Simulation summary

formula & space group & method & min. optical phonon freq. at Γ (imag. as negative) [1/cm] \\
\hline
In5GaP3As3 & Cm & MACE-MPA-0 (machine-learned potential) & 47.63 \\
Ba-Au-Ni compound BaAu$_{3}$Ni$_{2}$ & P6/mmm, No. 191 & PET-OMat-S (machine-learned potential) & 64.39 \\